Calculated properties

## aluminum telluride (Pmmn, No. 59)
optB86b-vdW results
average volume per atom: 33 Å3/atom

## Hg$_8$Cd$_7$WTe$_8$S$_8$ (P1, No. 1)
r²SCAN+rVV10 results
average volume per atom: 30 Å3/atom

## strontium chromate (I4$_1$/a, No. 88)
r²SCAN+U results
net spin moment: 0.0 Bohr magnetons per atom

## Bi$_{12}$SnO$_{20}$ (I23, No. 197)
HSE06 results
calculated minimum direct band gap: 4.04 eV
calculated density: 9.00 g/cm3
energy relative to competing phases: 23 meV atom⁻¹